Computed values

manganese gallium tin arsenide (MnGa14SnAs16) [I-42m], (101) face by r²SCAN (remark: may be polar) => specific surface energy 0.72 J/m²
Zr2VAl3 intermetallic [P63/mmc], (20-21) face by r²SCAN => specific surface energy 1.88 J/m²
LaPrNi8Ru2 [C222], (110) surface by r²SCAN => specific surface energy 1.85 J/m²
lanthanum aluminum oxide (La15Al16O48) [R32], (01-12) face by r²SCAN => specific surface energy 1.36 J/m²